DFT results

When the reactant complex of the gas-phase ligand exchange Ni(CH2CHCH2)Cp + In(CH3)3 → Ni(CH3)Cp + In(CH2CHCH2)(CH3)2 (singlet) is calculated with ωB97M-V//ωB97X-D3(BJ) (remark: not checked against measurements), the H_rel (298 K, separated reactants as zero) is -32.8 kJ mol⁻¹.
We ran r2SCAN-D4//ωB97X-D3(BJ) (ωB97X-V for some structures) on the precursor complex in the gas-phase ligand metathesis of ReCl5 with SiH2I2 giving ReCl4I and SiH2ClI (triplet) (remark: not checked against measurements; strong spin-orbit coupling is left out) and found that its H_rel (298 K, separated reactants as zero) is -12.2 kJ mol⁻¹.